Calculated properties

Task: estimate the the RPA on a second structure type (on r²SCAN's orbitals) result for the sodium strontium antimonide NaSrSb (F-43m) (type: ZrBeSi).
Answer: relative energy of the ZrBeSi-type form by the RPA 14 meV per atom